Computed values

DFT (r2SCAN) predicts that a disordered solid solution of Ge$_{2.222}$Si$_{0.778}$N$_{4}$ [P6$_{3}$/m] has an average volume per atom of 11.8 Å³ per atom.